Calculated properties

LuAuF6 (R-3)
functional: rev-vdW-DF2+U+SOC
electronic DOS in a window of about ±0.2 eV centered on the Fermi energy: 0.859 states/eV per atom

HfRuRhGa (F-43m), ε_biax = +4.5% in the (001) plane
functional: rev-vdW-DF2
electronic DOS in a window of about ±0.2 eV centered on the Fermi energy: 0.209 states/eV per atom
average Fermi velocity: 3.699 10⁵ m/s
total energy per atom referenced to zero strain: 64.25 meV atom⁻¹
average in-plane normal stress (+ tensile, − compressive): 14.38 GPa

FeGaPb (F-43m)
functional: r2SCAN-L
remark: not the ground state
electronic DOS in a window of about ±0.2 eV centered on the Fermi energy: 0.597 states/eV per atom
average Fermi velocity: 6.215 10⁵ m/s
near-EF spin polarization: -32.04 %
max. atomic spin moment ms: 2.217 μ_B

Ti2VCu (P42/mmc), on the lattice of Ti2VAu
functional: r2SCAN+SOC
electronic DOS in a window of about ±0.2 eV centered on the Fermi energy: 0.941 states/eV per atom

NbNiGe (P-62m)
functional: PBEsol
electronic DOS in a window of about ±0.2 eV centered on the Fermi energy: 0.812 states/eV per atom
Voigt–Reuss–Hill shear modulus: 99.26 GPa
VRH Young's modulus: 256.2 GPa
ΔE relative to P4/nmm: 16.63 meV atom⁻¹
Poisson's ratio (Voigt–Reuss–Hill average): 0.291
longitudinal sound velocity vl (polycrystalline): 6.156 km/s

Hf4GeC2S (P-6m2)
functional: PBEsol
electronic DOS in a window of about ±0.2 eV centered on the Fermi energy: 0.323 states/eV per atom
Voigt–Reuss–Hill shear modulus: 119.4 GPa
VRH Young's modulus: 291.7 GPa
elastic stiffness constant C11: 309.8 GPa
elastic stiffness constant C12: 88.12 GPa
elastic stiffness constant C13: 114.3 GPa

CoIr5 (P4/mmm)
functional: vdW-DF-C09
electronic DOS in a window of about ±0.2 eV centered on the Fermi energy: 1.066 states/eV per atom
near-EF spin polarization: -8.34 %
max. atomic spin moment ms: 1.250 μ_B

W2Ta (Cmcm)
functional: PBEsol
electronic DOS in a window of about ±0.2 eV centered on the Fermi energy: 0.403 states/eV per atom

MoAs2 (C2/m), +4.5% shear strain between [001] and [010]
functional: r2SCAN+SOC
electronic DOS in a window of about ±0.2 eV centered on the Fermi energy: 0.316 states/eV per atom

CaMg6Y (P4/mmm)
functional: r2SCAN
electronic DOS in a window of about ±0.2 eV centered on the Fermi energy: 0.690 states/eV per atom

HfZrAg2Cu2Al2 (P-4m2), on the lattice of HfZrPd2Cu2Al2
functional: r2SCAN
electronic DOS in a window of about ±0.2 eV centered on the Fermi energy: 0.313 states/eV per atom

HfPtNiZn (F-43m), +2% equibiaxial strain in (111), other strain components zero
functional: MS-B86bl
electronic DOS in a window of about ±0.2 eV centered on the Fermi energy: 0.562 states/eV per atom
average Fermi velocity: 5.213 10⁵ m/s
total energy per atom referenced to zero strain: 12.78 meV atom⁻¹
average in-plane normal stress (+ tensile, − compressive): 6.909 GPa

Al4P3Bi (R3m)
functional: HSE06
electronic DOS in a window of about ±0.2 eV centered on the Fermi energy: 0.052 states/eV per atom

Hf2Ge (I4/mcm)
functional: TASK
electronic DOS in a window of about ±0.2 eV centered on the Fermi energy: 0.276 states/eV per atom

Ni2Ag2SnSb (P4mm), with the lattice vectors of Ag2Au2SnSb
functional: HISS+SOC
electronic DOS in a window of about ±0.2 eV centered on the Fermi energy: 0.424 states/eV per atom

CaPdNiP2 (I-4m2), +2.4% strain applied along the [001] axis
functional: LDA
electronic DOS in a window of about ±0.2 eV centered on the Fermi energy: 0.464 states/eV per atom

Hf6CNO (P312), -4.5% uniaxial strain along [1-100], other dimensions held
functional: LDA
electronic DOS in a window of about ±0.2 eV centered on the Fermi energy: 0.673 states/eV per atom

Rh3Al5 (Fmm2)
functional: LAK
electronic DOS in a window of about ±0.2 eV centered on the Fermi energy: 0.370 states/eV per atom

NbMoGe2Si2 (Amm2)
functional: r2SCAN+SOC
electronic DOS in a window of about ±0.2 eV centered on the Fermi energy: 0.286 states/eV per atom

FeTaF6 (Fm-3m), +2% strain applied along the [001] axis
functional: PBEsol
electronic DOS in a window of about ±0.2 eV centered on the Fermi energy: 0.603 states/eV per atom
near-EF spin polarization: -100 %
max. atomic spin moment ms: 3.267 μ_B
total energy per atom referenced to zero strain: 2.342 meV atom⁻¹
longitudinal stress in uniaxial tension (+) or compression (−): 2.168 GPa

Pb2GeSn (R-3m)
functional: LDA
electronic DOS in a window of about ±0.2 eV centered on the Fermi energy: 0.135 states/eV per atom
Voigt–Reuss–Hill shear modulus: 21.54 GPa
VRH Young's modulus: 55.25 GPa
elastic stiffness constant C11: 74.18 GPa
elastic stiffness constant C12: 25.57 GPa
elastic stiffness constant C13: 26.13 GPa

Hf2PdAg (Fm-3m)
functional: r2SCAN+rVV10
electronic DOS in a window of about ±0.2 eV centered on the Fermi energy: 1.045 states/eV per atom
average Fermi velocity: 3.923 10⁵ m/s

NiPtH6 (R-3)
functional: mBEEF
electronic DOS in a window of about ±0.2 eV centered on the Fermi energy: 0.150 states/eV per atom

MgPbSSe (P4/mmm), with the lattice vectors of MgCdSSe
functional: MS-B86bl
electronic DOS in a window of about ±0.2 eV centered on the Fermi energy: 0.018 states/eV per atom